bare (0001) face of ruthenium, bis(cyclopentadienyl)ruthenium adsorbed on a full inhibitor layer of bis(dimethylamino)dimethylsilane (bound by SiMe2(NMe2)2 → SiC6H17N2* + ½ H2; 1.9 per nm²), 1.57 nm² cell by transition-state theory on optB88-vdW//r2SCAN+rVV10 (remark: not checked against measurements; with estimated vibrations) -> Arrhenius activation energy for molecular desorption (250 °C) 0.77 eV, log10 of the rate constant for non-dissociative desorption in s⁻¹ at 150 °C 7.1, log10 of the rate constant for non-dissociative desorption in s⁻¹ at 250 °C 8.9, log10 of the rate constant for non-dissociative desorption in s⁻¹ at 350 °C 10.1
amorphous SiO2 with 4.1 OH per 100 Å² of surface, RuO4 adsorbed on a full inhibitor layer of butanoic acid (bound by nPrCOOH + OH* → C4H7O2* + H2O; 3.4 per nm²), less one molecule per cell,, 1.45 nm² cell by transition-state theory on HSE06-D3(BJ)//r2SCAN+rVV10 (remark: not checked against measurements; one patch of a glass that a learned potential made; the slab has a lower form; with estimated vibrations) -> Arrhenius activation energy for molecular desorption (250 °C) 0.40 eV, log10 of the rate constant for non-dissociative desorption in s⁻¹ at 150 °C 10.6, log10 of the rate constant for non-dissociative desorption in s⁻¹ at 250 °C 11.6, log10 of the rate constant for non-dissociative desorption in s⁻¹ at 350 °C 12.2
amorphous HfO2 with 6.7 OH per nm², tetrakis(dimethylamido)hafnium adsorbed on a full inhibitor layer of trimethoxy(phenyl)silane (bound by SiPh(OMe)3 + H* → SiC8H11O2* + CH4O; 2.5 per nm²), less one molecule per cell,, 1.19 nm² cell by transition-state theory on rev-vdW-DF2//r2SCAN+rVV10 (remark: not checked against measurements; one patch of a glass that a learned potential made; the reference layer relaxed to a lower form; with estimated vibrations) -> Arrhenius activation energy for molecular desorption (250 °C) 0.71 eV, log10 of the rate constant for non-dissociative desorption in s⁻¹ at 150 °C 10.7, log10 of the rate constant for non-dissociative desorption in s⁻¹ at 250 °C 12.3
bare (110) face of tungsten, MoCl5 adsorbed on a full inhibitor layer of ethanol (bound by EtOH → C2H5O* + ½ H2; 6.7 per nm²), 1.48 nm² cell by transition-state theory on optB88-vdW//r2SCAN+rVV10 (remark: not checked against measurements; each molecule is taken to wait as the bound ion; the adsorbed precursor is ionized, so this holds only at about one per cell; with estimated vibrations) -> Arrhenius activation energy for molecular desorption (400 °C) 1.81 eV, log10 of the rate constant for non-dissociative desorption in s⁻¹ at 250 °C -0.6, log10 of the rate constant for non-dissociative desorption in s⁻¹ at 400 °C 3.3, log10 of the rate constant for non-dissociative desorption in s⁻¹ at 550 °C 5.8
a-Si3N4 surface bearing 4.3 NH2 groups and 4.3 NH groups per nm², RuO4 adsorbed on a full inhibitor layer of CF3COOH (bound by CF3COOH + NH2* → C2O2F3* + NH3; 3.4 per nm²), less one molecule per cell,, 1.16 nm² cell by transition-state theory on r2SCAN+rVV10 (remark: not checked against measurements; one patch of a glass that a learned potential made; the slab has a lower form; with estimated vibrations) -> Arrhenius activation energy for molecular desorption (250 °C) 0.50 eV, log10 of the prefactor of molecular desorption in s⁻¹ at 250 °C 15.4, log10 of the rate constant for non-dissociative desorption in s⁻¹ at 150 °C 9.4, log10 of the rate constant for non-dissociative desorption in s⁻¹ at 250 °C 10.6, log10 of the rate constant for non-dissociative desorption in s⁻¹ at 350 °C 11.4
amorphous Al2O3 with 7.2 OH per nm², (dimethylamino)trimethylsilane adsorbed, 1.11 nm² cell by transition-state theory on ωB97M-V//r2SCAN+rVV10 (remark: not checked against measurements; one patch of a glass that a learned potential made; the slab has a lower form) -> Arrhenius activation energy for molecular desorption (250 °C) 1.14 eV, log10 of the rate constant for non-dissociative desorption in s⁻¹ at 150 °C 6.4, log10 of the rate constant for non-dissociative desorption in s⁻¹ at 250 °C 9.1, log10 of the rate constant for non-dissociative desorption in s⁻¹ at 350 °C 10.8, log10 of the rate constant for non-dissociative desorption in s⁻¹ at 450 °C 12.1
bare TiN(100), CF3C2H4SH adsorbed, 1.16 nm² cell by transition-state theory on r2SCAN+rVV10 (remark: not checked against measurements) -> Arrhenius activation energy for molecular desorption (250 °C) 0.89 eV, log10 of the prefactor of molecular desorption in s⁻¹ at 250 °C 17.8, log10 of the rate constant for non-dissociative desorption in s⁻¹ at 150 °C 7.1, log10 of the rate constant for non-dissociative desorption in s⁻¹ at 250 °C 9.2, log10 of the rate constant for non-dissociative desorption in s⁻¹ at 350 °C 10.5, log10 of the rate constant for non-dissociative desorption in s⁻¹ at 450 °C 11.5
bare (110) face of molybdenum, trimethylindium adsorbed, 1.12 nm² cell by transition-state theory on rev-vdW-DF2//r2SCAN+rVV10 (remark: this method missed its lab check on desorption) -> Arrhenius activation energy for molecular desorption (250 °C) 0.51 eV, log10 of the rate constant for non-dissociative desorption in s⁻¹ at 150 °C 11.3, log10 of the rate constant for non-dissociative desorption in s⁻¹ at 250 °C 12.5